Formula & Symmetry & Method & Volume [Å³ per atom] \\
\hline
rhombohedral BaBiCaO$_6$Ta & R3, rhombohedral & HSE06 & 15.0 \\